With ωB97M-V//r²SCAN+rVV10, we obtain for HfCp(NMe2)3 adsorbed on Si(100)-(2×1), with one F on each dimer atom (coverage 0.85 per nm², reacted: split into HfC9H17N2F (with F from the surface, unbound) and C2H6N (on Si), 1 Hf-N bond opened) (remark: not checked against measurements; other products may be lower) an E_ads for reactive adsorption from the gas phase (negative if exothermic) of -1.92 eV.
Calculations on tBuCOOH adsorbed on α-cristobalite SiO2(101) with 2.4 OSiMe3 and 2.4 OH per nm² (coverage 0.61 per nm², reacted: C6H13O2 (with CH3 from the surface, on Si)) with r²SCAN+rVV10 (remark: not checked against measurements; one of several forms of this termination; other products may be lower) yield an E_ads for reactive adsorption from the gas phase (negative if exothermic) of -1.39 eV.
With r²SCAN+rVV10, we obtain for hexafluorobutadiene adsorbed on fluorinated monoclinic HfO2(001), with 7.6 bridging F per nm² (coverage 0.95 per nm², reacted: split into C4F5 (on Hf and O) and F (on Hf), 1 C-F bond opened) (remark: not checked against measurements; one of several forms of this termination; the surface is metastable, as it has a lower form; other products may be lower) an E_ads for reactive adsorption from the gas phase (negative if exothermic) of -2.27 eV.
With r²SCAN+rVV10, we obtain for SiMeCl3 adsorbed on bare anatase TiO2(101) (coverage 0.86 per nm², reacted: split into SiCH3Cl2 (on O and Ti) and Cl (on Ti), 1 Si-Cl bond opened) (remark: not checked against measurements; other products may be lower) an E_ads for reactive adsorption from the gas phase (negative if exothermic) of -1.77 eV.
With HSE06-D3//r²SCAN+rVV10, we obtain for WOCl4 on clean α-Al2O3(0001) (coverage 0.73 per nm², reacted: split into WOCl2 (on Al and O) and 2 × Cl (on Al), 2 W-Cl bonds opened) (remark: not checked against measurements; other products may be lower) an E_ads for reactive adsorption from the gas phase (negative if exothermic) of -3.44 eV.